m-hafnium(IV) oxide, iron at the hafnium position, charge +1, spin 5/2, about C1 symmetry, nucleus: O with 3 Hf at 2.04 to 2.17 Å, 4.01 Å from the atom with the most spin; hybrid DFT (HSE06); p contribution to the site's PAW-sphere spin magnetisation 0.040 electrons
α-quartz silicon(IV) oxide, complex of carbon at the silicon position and a hydrogen interstitial, charge 0, spin 1/2, about C1 symmetry, nucleus: O with 1 C at 1.38 Å and 1 Si at 1.65 Å, 1.38 Å from the atom with the most spin; hybrid DFT (HSE06) (remark: this charge is never the stable one); p contribution to the site's PAW-sphere spin magnetisation 0.059 electrons
beta-trisilicon tetranitride, complex of aluminum at the silicon position and carbon at the nitrogen position, charge +1, spin 1/2, on the N site with 3 Si at a mean 1.73 Å, about C1 symmetry, nucleus: N with 3 Si at 1.73 to 1.74 Å, 2.79 Å from the atom with the most spin; hybrid DFT (HSE06); p contribution to the site's PAW-sphere spin magnetisation 0.045 electrons